## Si$_{36}$F$_{8}$O$_{68}$ model of FSG (SiOF) containing 7 atom % F, reaction Si-O + HF → Si-F + H-O of one molecule with one Si-O bond, site selected as typical, Si–O distance 1.62 Å, first shell of 4 O for the attacked Si and 2 Si for the leaving O, Si–O–Si = 142°
rev-vdW-DF2 on r²SCAN+rVV10 geometries results
remark: the same calculation in r2SCAN+rVV10 missed its lab check on reaction energies; the glass is a bond-switching model
reaction energy (from the free gas and the empty glass, negative if favourable): 0.13 eV

## zircon-type HfSiO$_{4}$, V$_\text{Hf}$, total magnetic moment 2 μB for q = +2 and 1 μB for q = +1, metastable configuration at q = +1
HISS results
remark: such values missed their lab check
relaxation energy (charge +2, from the geometry of charge +1): 1.56 eV
Huang Rhys factor (charge +2, from the geometry of charge +1): 38
effective phonon energy (charge +2, along the +2/+1 configuration coordinate): 36 meV
relaxation energy (charge +1, from the geometry of charge +2): 1.65 eV
Huang Rhys factor (charge +1, from the geometry of charge +2): 34
effective phonon energy (charge +1, along the +2/+1 configuration coordinate): 44 meV

## alpha-quartz SiO2 in P3221, As on O's site, charge -1, atom: Si with 3 O at 1.64 to 1.66 Å and 1 As at 2.19 Å, 2.2 Å from the defect
HSE06 ΔSCF on r²SCAN geometries results
remark: such values missed their lab check; the frozen core may make Si's shifts 10 to 20% too large
core-level Si 2p binding-energy shift (relative to the perfect crystal): -2.32 eV

## amorphous ternary oxide containing indium and zinc in a mole ratio of 1 to 1, Zn atom (bonded to 4 O; to 5 O without the defect; 3.99 Å from the defect) at interstitial H (charge -1; as H on metal; nearest metals Zn at 1.6 Å, In at 1.9 Å, Zn at 2.4 Å, Zn at 2.7 Å and In at 2.8 Å)
LAK on r²SCAN geometries results
remark: such values missed their lab check; a learned potential made the glass; usually not the lowest form at this charge; the sign means little, as η is near 1
quadrupole coupling C_Q of ⁶⁷Zn: 18.5 MHz

## hydrogen–vacancy complex (one H in V_O) in low-density amorphous InGaZnO$_{4}$ with ρ = 4.75 g/cm³, Ga–H–Zn bridge in charge state -1, Ga–H 1.58 Å, H–Zn 2.24 Å, min. H···O separation 2.81 Å
r²SCAN results
remark: a learned potential made the glass; this method's wavenumbers just missed their lab check
highest harmonic wavenumber of H: 1777 cm-1
Bader charge of H: -0.42 e

## gas-phase dissociative ionization e⁻ + ScCl2(OMe) → ScCl2⁺ + OCH3 + 2 e⁻
PBE0-D3(BJ)//ωB97X-D3(BJ) results
remark: not checked against measurements
thermochemical threshold energy at 0 K: 11.99 eV

## clean α-Al$_{2}$O$_{3}$(0001) surface, Hf atom (in Cl2Hf; bonded to 2 Cl, and to 4 O of the surface) of the adsorbed product of the step HfCl3* → HfCl2* + Cl* (earlier: HfCl4 dissociates at its bond to Cl), adsorbed at a surface density of 0.73 × 10¹⁴ per cm²
r²SCAN on r²SCAN+rVV10 geometries results
remark: the product may have lower forms
Bader charge of Hf (ground state): 2.52 e
Bader charge of Hf (with the core hole, counting its charge): 2.62 e
adsorbate's gain of Bader electrons with the core hole (which overstates the charge transfer): 0.62

## MoO(OH)Br$_{2}$* dissociation to MoOBr$_{2}$* + OH* on Mo$_{3}$Si(110)-Si
harmonic transition-state theory on rev-vdW-DF2 results
remark: this method missed its lab check on barriers
log10 of the forward rate constant in s⁻¹ (200 °C): 9.7
log10 of the forward rate constant in s⁻¹ (300 °C): 10.3
log10 of the forward rate constant in s⁻¹ (400 °C): 10.7
log10 of the backward rate constant in s⁻¹ (300 °C, per site at unit coverages): 8.7

## clean tungsten (110) surface, reaction [C2H5O]* + HfCl4 → Cl* + [C2H5O]HfCl3 at a full inhibitor layer of ethanol (bound by EtOH → C2H5O* + ½ H2; 6.7 per nm²), in-plane cell area 1.48 nm²
r²SCAN+rVV10 results
remark: an unconfirmed saddle
reacting Hf-O distance at the transition state: 2.78 Å
reacting Hf-Cl distance at the transition state: 2.39 Å
reacting Cl-W distance at the transition state: 4.03 Å

## bare cubic TaN(100), distorted, C atom (bonded to H and 2 C, and to Ta of the surface; C-C 1.44 to 1.52 Å, C-surface Ta 2.37 Å; one of 4 alike) of intact adsorbed aniline, coverage 0.65 per nm²
r²SCAN+rVV10 results
remark: the thin slab distorts; the surface is metastable, as it has a lower form
bond length C-H: 1.09 Å
height above the adsorbate-free surface's top heavy atom: 1.6 Å

## gas-phase electron-impact dissociative ionization e + MgCl(SH) → MgCl⁺ + SH + 2e
CCSD(T)//ωB97X-D3(BJ) results
remark: not checked against measurements
thermochemical threshold energy at 0 K: 11.25 eV

## pair of neutral N and Hg atoms in vacuum, lowest-lying state found, measured from the free-atom dissociation limit
scalar-relativistic MP2 results
remark: not checked against measurements
interaction energy (0.2 Å apart): 8790.2 eV
interaction energy (0.25 Å apart): 5452.4 eV
interaction energy (0.3 Å apart): 3555.2 eV
interaction energy (0.35 Å apart): 2391.0 eV
interaction energy (0.4 Å apart): 1668.6 eV
interaction energy (0.45 Å apart): 1202.1 eV

## substitutional N on the O site plus added F near the a-SiO$_{2}$/a-InGaZnO$_{4}$ heterointerface (interface model 2), at a depth of 3.5 Å in amorphous InGaZnO$_{4}$ from interface 1
HSE06 results
remark: one site in one model; the glass itself may hold the carrier; includes a wider rearrangement of the stack; an unsure charge correction; this method missed its lab check
transition level above valence band of amorphous InGaZnO4 (+3/+1): 2.16 eV
transition level above valence band of amorphous InGaZnO4 (+3/-2): 2.18 eV

## wurtzite ZnO alloyed with Mg at 33.3% of the cation sites, film orientation (0001), +1% biaxial strain, single quasi-random Zn$_{32}$Mg$_{16}$O$_{48}$ supercell, mono-domain
LDA results
remark: not checked against measurements
elastic constant C11: 210 GPa
elastic constant C12: 124 GPa
elastic constant C13: 112 GPa
elastic constant C33: 182 GPa
elastic constant C44: 45 GPa

## sinoite (Si$_{2}$ON$_{2}$), H$_\text{O}$, using elemental reference phases for the atomic chemical potentials
r²SCAN with HSE06 band edges results
remark: not checked against measurements
formation energy with Fermi level in mid gap: 6.41 eV
most stable charge with Fermi level in mid gap: 1 e

## gas-phase reaction Ru(CO)4(OH2) → Ru(CO)3(OH2) + CO
a collision-limit estimate on CCSD(T)//PBE0-D3(BJ) results
remark: not checked against measurements
log10 of an upper bound on the high-pressure rate constant in s⁻¹ (200 °C): 7.7
log10 of an upper bound on the high-pressure rate constant in s⁻¹ (300 °C): 9.5
log10 of an upper bound on the high-pressure rate constant in s⁻¹ (400 °C): 10.7